First-principles data

RPBE//rev-vdW-DF2 run on the reaction Ru(C2H5)Cp(CO)2* + O* → Ru(C2H4)Cp(CO)2* + OH* on Ru(0001) finished: activation energy relative to the separately adsorbed reactants = 1.99 eV
RPBE//rev-vdW-DF2 run on ALD surface step H2O* + F* → HF* + OH* on Mo(110) with 10.7 nm⁻² of preadsorbed F, surface cell area 1.12 nm² (remark: the layer rearranges into a higher form than its reference, and a lower one may exist; the layer has a lower arrangement that the search missed) finished: activation energy relative to the separately adsorbed reactants = 0.56 eV